| Compound | Symmetry | System | Theory | Remark | Result |
|---|---|---|---|---|---|
| ordered Mg0.75Cd0.25Te | No. 215 | Al dopant on a Mg site, an ordered alloy | r2SCAN+rVV10 | this charge state isn't settled | distance from the Al atom to its nearest neighbour, Te (charge 0) 2.82 Å; displacement of the Al atom from the lattice site (charge 0) 0.02 Å; distance from the Al atom to its nearest neighbour, Te (charge -1) 2.79 Å; displacement of the Al atom from the lattice site (charge -1) 1.88 Å |
| BiSbTe3 | P2/m | Al on Bi's site, an ordered alloy | r2SCAN+rVV10 | - | distance from the Al atom to its nearest neighbour, Te (charge 0) 2.80 Å; displacement of the Al atom from the lattice site (charge 0) 0.20 Å |